Calculated properties

rev-vdW-DF2 predicts that Sr4Nd4Ga3AlO16 (P1) has an energy of formation of -3.0 eV/atom.
DFT (r2SCAN) gives Cu2SeS (R3m) a volume of 18 Å³/atom.
DFT (r2SCAN) predicts that Y2Zr5O13 (P1) has a bulk modulus of 212 GPa.
DFT (r2SCAN) gives WNiP (P-62m) a net moment of 0.0 μB/atom.
hybrid DFT (HSE06) gives GaRhO3 (C2/m) a volume of 11 Å³/atom.
r²SCAN+rVV10 predicts that CsAgHfSe2S (P2_1/m) has a bulk modulus of 36 GPa.
DFT (r2SCAN) gives Y2MgAl (Fm-3m) a bulk modulus of 57 GPa.
DFT (r2SCAN) gives double perovskite Ba2ScNbO6 (Fm-3m) a net moment of 0.0 μB/atom.
DFT (r2SCAN) gives Ba4VN4 (P-1) a volume of 23 Å³/atom.
hybrid DFT (HSE06) gives Cu5In2Al3O10 (Cmcm) an energy of formation of -1.8 eV/atom.
r²SCAN+rVV10 predicts that K12Mg11AlTe12SCl11 (P1) has a volume of 30 Å³/atom.
DFT (r2SCAN) gives MnGaGe (P4/nmm) a volume of 16 Å³/atom.
r²SCAN+rVV10 gives AgSb2Te3Cl (P2_1/m) a theoretical band gap of 0.2 eV.
r²SCAN+rVV10 predicts that the (001) surface of Gd4IrTe3 (P21/m) has a surface energy of 0.5 J/m2.
hybrid DFT (HSE06) gives trigonal GST225 a theoretical band gap of 0.6 eV. Measurements on Ge2Sb2Te5 (P-3m1) find an optical gap of 0.5 eV (hexagonal).
r²SCAN+rVV10 predicts that Ga3Si4S3 (P3m1) has a volume of 21 Å³/atom.